Computed values

formula  symmetry  system  method  remark  result
baddeleyite-type hafnium oxide  -  C_O–Y_Hf center, charge +2, spin 1/2, on the O site with 3 Hf at a mean 2.08 Å, about C1 symmetry, nucleus: Hf with 6 O at 2.06 to 2.22 Å and 1 C at 2.30 Å, 2.3 Å from the atom with the most spin  hybrid DFT (HSE06)  -  local spin population from Voronoi analysis 0.096 electrons; N_s↑ − N_s↓ in the atom's PAW sphere 0.001 electrons; N_p↑ − N_p↓ in the atom's PAW sphere 0.006 electrons; d-orbital spin population in the atom's PAW sphere 0.081 electrons
HfZrO4  Pc  Al on Zr's site next to Y on Hf's site, polar orthorhombic phase, Hf and Zr in alternate (001) planes, charge -1, spin 1/2, about C1 symmetry, nucleus: Hf with 7 O at 2.01 to 2.29 Å, 3.22 Å from the atom with the most spin  DD-PBE0 on HSE06 geometries  this charge is never the stable one  local spin population from Voronoi analysis -0.003 electrons
wurtzite GaN  P63mc  Ir on Ga's site, charge -1, spin 3/2, about C3v symmetry, nucleus: Ga with 4 N at 1.93 to 1.95 Å, 6.38 Å from the atom with the most spin, mean of 6 alike  PBEsol on HSE06 geometries  -  local spin population from Voronoi analysis 0.002 electrons
4H-silicon carbide  -  Cl_C–Ga_Si center, 4H polytype, charge +1, spin 1/2, on the hexagonal site of C and the hexagonal site of Si, about Cs symmetry, nucleus: Si with 4 C at 1.87 to 1.90 Å, 3.15 Å from the atom with the most spin, mean of 2 alike  hybrid DFT (HSE06)  -  local spin population from Voronoi analysis 0.014 electrons; N_s↑ − N_s↓ in the atom's PAW sphere 0.003 electrons; N_p↑ − N_p↓ in the atom's PAW sphere 0.004 electrons; d-orbital spin population in the atom's PAW sphere 0.001 electrons
sapphire (alumina)  -  Si_Al–Si_Al center, charge +1, spin 1/2, about C1 symmetry, nucleus: Si with 6 O at 1.70 to 1.89 Å, part of the defect, 3.77 Å from the atom with the most spin  r2SCAN on HSE06 geometries  this charge is never the stable one  local spin population from Voronoi analysis 0.007 electrons
zirconium silicate  I4_1/amd, tetragonal  La_Zr–H_i center, charge -1, spin 1/2, about C1 symmetry, nucleus: Zr with 8 O at 2.15 to 2.36 Å, with the most spin  DD-PBE0 on HSE06 geometries  this charge is never the stable one  local spin population from Voronoi analysis 0.722 electrons
diamond cubic Si  Fd-3m  Te on Si's site next to a vacancy of Si, charge 0, spin 1, about C3v symmetry, nucleus: Si with 4 Si at 2.36 to 2.37 Å, 3.97 Å from the atom with the most spin, mean of 6 alike  PBEsol on HSE06 geometries  the ground state is unsure  local spin population from Voronoi analysis 0.032 electrons
rutile tin dioxide  P4_2/mnm, tetragonal  N_O–Sb_Sn center, charge +1, spin 1/2, about Cs symmetry, nucleus: Sn with 6 O at 2.05 to 2.09 Å, 4.71 Å from the atom with the most spin  PBEsol on HSE06 geometries  -  local spin population from Voronoi analysis -0.001 electrons
zinc-blende GaAs  F-43m  interstitial Ti, charge +2, spin 1, about C3v symmetry, nucleus: Ga with 4 As at 2.38 to 2.56 Å and 1 Ti at 2.66 Å, 2.66 Å from the atom with the most spin, mean of 3 alike  r2SCAN on HSE06 geometries  -  local spin population from Voronoi analysis 0.025 electrons
beta-silicon nitride  P6_3/m, hexagonal  point defect Os_Si, charge +1, spin 1/2, about Cs symmetry, nucleus: Si with 4 N at 1.73 to 1.75 Å, 3.26 Å from the atom with the most spin, mean of 2 alike  PBEsol on HSE06 geometries  -  local spin population from Voronoi analysis 0.009 electrons
anatase (titanium dioxide)  -  point defect Cr_Ti, charge 0, spin 1, about C2v symmetry, nucleus: Ti with 6 O at 1.86 to 2.04 Å, 3.02 Å from the atom with the most spin, mean of 2 alike  DD-PBE0 on HSE06 geometries  -  local spin population from Voronoi analysis 0.011 electrons
m-zirconia  -  F_O–Ti_Zr center, charge 0, spin 1/2, on the O site with 3 Zr at a mean 2.09 Å, about C1 symmetry, nucleus: Ti with 6 O at 2.03 to 2.27 Å and 1 F at 2.14 Å, part of the defect and with the most spin  r2SCAN on HSE06 geometries  -  local spin population from Voronoi analysis 0.874 electrons